We ran optB88-vdW//rev-vdW-DF2 on CH3 adlayer/Al-terminated D0₂₃-ZrAl3(110) (A = 1.47 nm²) (remark: not checked against measurements; the surface itself rearranges; at best metastable in rev-vdW-DF2; may be far too high, as forms that rebuild the surface were set aside) and found that its average E_ads at 12.2 adsorbates/nm², negative for exothermic adsorption is -1.55 eV.
We ran LAK with a full core hole on r2SCAN geometries on an O atom (of a hydroxyl; neighbours Zn at 2.06 Å (which has 4 O), Zn at 2.14 Å (5 O), Ga at 2.15 Å (5 O); H at 0.970 Å; 0.97 Å from the defect) at interstitial H (charge +1; as a hydroxyl; nearest metals Zn at 2.5 Å, Zn at 2.5 Å, Ga at 2.7 Å, Zn at 2.9 Å and Zn at 3.3 Å) in non-crystalline Ga-Zn oxide of metal composition Ga:Zn = 1:5 (remark: such values missed their lab check; a learned potential made the glass) and found that its O K-edge XANES onset shift (same atom, with defect minus without) is 0.79 eV and its O K-edge XAS centroid shift vs. the same atom in the defect-free structure is 0.50 eV.